First-principles data

When ordered InP0.5As0.25Sb0.25 [R3m, no. 160] is calculated with PBE+D4, the average volume per atom is 28.8 Å³ per atom.